A (100) slab of tetragonal Rh₈In intermetallic [No. 139] (slab thickness = 8.1 Å) was studied in DFT (LDA), where its surface energy equals 2.96 J/m². the rhombohedral V₂CS(112̄0) surface [No. 166] (slab thickness = 4.6 Å) was studied in DFT-HSE06 (remark: doubtful: it includes the strain energy of another functional's geometry), where its surface energy equals 1.98 J/m². Within DFT-r2SCAN, the (010) surface of Y3RhPd2In2Sn [Amm2] (19.7 Å film) is found to have a surface energy of 1.41 J/m². Within MEAM (force field), a (112̄0) slab of trigonal Fe₅Co intermetallic [No. 164] (slab thickness = 4.0 Å) is found to have a surface energy of 2.33 J/m². Within r²SCAN+SOC, a (111) slab of cubic Ti₃In intermetallic [No. 221] (slab thickness = 7.1 Å) is found to have a surface energy of 1.82 J/m². Within r²SCAN+D3(BJ)-ATM, the (010) surface of CaP4 [P21/c] (10.3 Å film) is found to have a surface energy of 0.94 J/m². the rhombohedral LaYAsSb(112̄0) surface [No. 160] (slab thickness = 8.6 Å) was studied in HSE12s (remark: doubtful: it includes the strain energy of another functional's geometry), where its surface energy equals 1.10 J/m². Within EAM (force field), a (110) slab of triclinic Ti₅Mo intermetallic [No. 2] (slab thickness = 5.3 Å) is found to have a surface energy of 1.59 J/m². A (100) slab of tetragonal LaNi₄Zn₂ intermetallic [No. 139] (slab thickness = 9.3 Å) was studied in DFT-HSE06 (remark: doubtful: it includes the strain energy of another functional's geometry), where its surface energy equals 1.44 J/m². Within DFT-r2SCAN, a (100) slab of orthorhombic NbPt₂ intermetallic [No. 71] (slab thickness = 4.2 Å) is found to have a surface energy of 2.44 J/m². The (100) surface of LaCoNiP2 [I-4m2] (7.6 Å film) was studied in DFT-PBEsol, where its surface energy equals 1.27 J/m². The (001) surface of WPt3Ni [C2/c] (8.8 Å film) was studied in SevenNet-0 (machine-learned potential), where its surface energy equals 1.61 J/m². A (010) slab of orthorhombic magnesium copper tin selenide (MgCu₂SnSe₄) [No. 31] (slab thickness = 14.0 Å) was studied in DFT-PBEsol, where its surface energy equals 0.55 J/m². the half-Heusler MgCuSb(110) surface (slab thickness = 6.5 Å) was studied in PET-OMat-S (machine-learned potential), where its surface energy equals 0.76 J/m². The (101) surface of Ru2Co2CuAl5 [P4/mmm] (11.6 Å film) was studied in r²SCAN+rVV10 (remark: doubtful: it includes the strain energy of another functional's geometry), where its surface energy equals 2.78 J/m². Within r²SCAN+rVV10, the cubic CsBH₄(110) surface [No. 216] (slab thickness = 12.8 Å) is found to have a surface energy of 0.25 J/m². Within DFT-r2SCAN, the monoclinic ordered In₀.₂₅Al₀.₇₅P₀.₅As₀.₅(010) surface [No. 8] (slab thickness = 6.0 Å) is found to have a surface energy of 0.91 J/m². Within DFT-HSE06, the tetragonal HfZrCSi(110) surface [No. 123] (slab thickness = 10.0 Å) (remark: doubtful: it includes the strain energy of another functional's geometry) is found to have a surface energy of 0.95 J/m². A (100) slab of orthorhombic TiBi₂ intermetallic [No. 70] (slab thickness = 4.3 Å) was studied in DFT-PBEsol, where its surface energy equals 0.89 J/m². Within DFT-PBEsol, a (001) slab of tetragonal protactinium chloride (PaCl₄) [No. 141] (slab thickness = 5.6 Å) is found to have a surface energy of 0.12 J/m². A (001) slab of monoclinic Y₂Pt₆Al intermetallic [No. 12] (slab thickness = 18.0 Å) was studied in PET-MAD-S 1.6 (machine-learned potential), where its surface energy equals 0.99 J/m². the orthorhombic CaAg₂SiSe₄(100) surface [No. 23] (slab thickness = 7.0 Å) was studied in r²SCAN+D3(BJ) (remark: doubtful: the cells may differ in a second way, such as a distortion that only some of them made, so their differences needn't come from the stated change), where its surface energy equals 0.34 J/m². Within optPBE-vdW, a (101̄0) slab of rhombohedral MgSc₂Hf intermetallic [No. 166] (slab thickness = 9.2 Å) (remark: doubtful: it includes the strain energy of another functional's geometry) is found to have a surface energy of 1.32 J/m². The (10-10) surface of Mg3Y3PtSi2 [P-62m] (12.4 Å film) was studied in r²SCAN+SOC, where its surface energy equals 1.35 J/m².